Calculated properties

* rhombohedral lanthanum lutetium oxide (LaLuO3) (R-3), n-type carriers: HSE06 + SOC Seebeck coefficient at 300 K (doping 1e+18 per cm³) -418 μV/K, Seebeck coefficient at 300 K (doping 1e+19 per cm³) -227 μV/K, Seebeck coefficient at 300 K (doping 1e+20 per cm³) -79 μV/K, Seebeck coefficient at 300 K (doping 1e+21 per cm³) -63 μV/K